Calculated properties

Crystal & Symmetry & System & Theory & Remark & Axial hyperfine parameter b of ⁹¹Zr (defined by A∥ = a + 2b) [MHz] \\
\hline
monoclinic ZrO2 & - & O_i center, charge -1, spin 1/2, about C1 symmetry, nucleus: Zr with 8 O at 2.07 to 2.36 Å, 2.21 Å from the atom with the most spin & DD-PBE0 on HSE06 geometries & this charge is never the stable one; the isotropic part lacks core polarization & 0.45 \\
Hf1 O4 Zr1 & #7 & N_O center, polar orthorhombic phase, Hf and Zr in alternate (001) planes, charge 0, spin 1/2, on the O site with 2 Hf and 1 Zr at a mean 2.11 Å, about C1 symmetry, nucleus: Zr with 6 O at 2.04 to 2.29 Å and 1 N at 2.20 Å, 2.2 Å from the atom with the most spin & DD-PBE0 on HSE06 geometries & this charge is never the stable one; the isotropic part lacks core polarization & -0.66 \\